First-principles data

We ran dielectric-dependent range-separated hybrid r2SCAN on Se-site Au in free-standing 2H-WSe2 single layer (remark: such values missed their lab check) and found that its donor level (0/+) above E_v is 1.04 eV, its donor level (0/+) below E_c is 1.54 eV, its vacuum-aligned ε(+1/0) is -4.73 eV, its acceptor level (-/0) above E_v is 1.99 eV, its acceptor level (-/0) below E_c is 0.59 eV and its vacuum-aligned ε(0/-1) is -3.78 eV.
We ran transition-state theory on r2SCAN+rVV10 on the reaction RuO4 → RuO3* + O* at a full inhibitor layer of benzenethiol (bound by PhSH → C6H5S* + ½ H2; 2.8 per nm²), less one molecule per cell, on clean TiN(100) surface (at a gas pressure of 10 Pa, in a 1.78 nm² simulation cell) (remark: not checked against measurements; from a constrained structure, not a true saddle; other bonds change too; the inhibitors move aside, over an unknown barrier; with estimated vibrations) and found that its log10(r_net / s⁻¹) per site at 150 °C, competing reactions neglected is 4.3, its log10(r_net / s⁻¹) per site at 250 °C, competing reactions neglected is 4.3 and its log10(r_net / s⁻¹) per site at 350 °C, competing reactions neglected is 4.2.